CsSbSe4 (P-1) / r²SCAN+rVV10 / mean atomic volume: 34 Å^3/atom
Al10Ga3HfLuZn (P4mm) / PBEsol / theoretical energy band gap: 0.0 eV
Cu4Ga3Ge (R3) / linear response in r²SCAN / EPC constant λ: 0.72
COY3 (Fddd), spin-orbit: if heavy / r²SCAN with the coupling to phonons / Sommerfeld coefficient γ (r2SCAN, SOC-corrected where applicable): 7.14 mJ/(mol K²)
PbHfCl6 (R-3) / HSE06 / theoretical smallest direct band-gap energy E_g,dir: 4.48 eV / theoretical band gap with SOC: 3.82 eV
C3MoV2(10-12) (P-6m2) / r2SCAN / γ_surf: 2.5 J/m²
Ir2Y4Zr (C2/c) / phonons alone in r²SCAN, at 300 K / electronic mean free path ℓ at T = 300 K calculated with r²SCAN: 1.4 nm
ordered Cd0.75Zn0.25Se(110) (P-43m) / r²SCAN+rVV10 / γ_surf: 0.5 J/m²
AgIn (Pm-3m) / r²SCAN+rVV10 / magnetization M: 0.0 μB/atom
TbInF4 (Cm) / r2SCAN / bulk modulus: 39 GPa
Lu2BiGa3Mo2O12 (I41/acd) / r²SCAN+U / bulk modulus: 168 GPa
Ru4Sc3Sn(11-23) (R3) / r2SCAN / γ_surf: 1.6 J/m²
LaRuSn3 (Pm-3n) / r2SCAN / ΔE_f: -0.6 eV per atom
IrPdPt (P-3m1) / r²SCAN+rVV10 / average interband ε_2 from 800 to 2500 nm: 89.8 / average C_abs/V of a small sphere in water (λ = 700–1350 nm): 1.6 μm² per μm³ / average C_abs/V of a small sphere in water (λ = 400–700 nm): 9.2 μm² per μm³
CuO4PbSiTl (P-1) / r²SCAN+U / bulk modulus: 24 GPa
C3HfWZr (P3m1) / PBEsol / ΔE_f: -0.6 eV per atom
O4RhScSr (Pnma) / HSE06 / theoretical smallest direct band-gap energy E_g,dir: 3.09 eV
PdY (Cmcm) / r2SCAN / mass density: 7.27 g/cm³ / energy above the convex hull of competing phases: -62 meV/atom / atomization energy per atom: 5.03 eV per atom / D(E_F): 0.65 per eV per atom
Al4BeMgMn2Mo3O16 (P3m1), temperature: 300, mass of: Mo, mass: 40.0 / Boltzmann equation in r²SCAN, with Mo's mass set to 40 / average phonon linewidth-to-frequency ratio at 300 K from the r2SCAN Boltzmann transport equation with the mass of one element modified: 0.99 % / relative coherence contribution to the lattice thermal conductivity at 300 K (BTE, r2SCAN, one element's mass changed): 4.28 % / 4-phonon to total scattering rate ratio τ_4ph⁻¹/τ_tot⁻¹ for heat-carrying modes with one element's mass rescaled (phonon BTE, r2SCAN, 300 K): 4.0 % / phonon MFP at 50% κ_L accumulation at 300 K from the r2SCAN BTE with the atomic mass of one element modified: 91.6 nm
marcasite-type FeSe2 (Pnnm) / HSE06 / theoretical smallest direct band-gap energy E_g,dir: 2.20 eV
BRe(11-20) (P-6m2) / r2SCAN / γ_surf: 3.7 J/m²
AgSc2AsTe2 (R-3m) / r²SCAN+rVV10, at 300 K with vibrations / phonon-corrected volume V at 300 K from the r2SCAN meta-GGA: 24.25 Å^3/atom
Ag2AuGe2P6Si3 (I-42m), temperature: 900, bands: hse06, carriers: holes, doping: 19 / strained cells' stresses (r²SCAN) / input longitudinal modulus for the AMSET calculation: 145 GPa
AsHo3O7 (C2/m) / r2SCAN / mass density: 7.40 g/cm³ / energy above the convex hull of competing phases: 13 meV/atom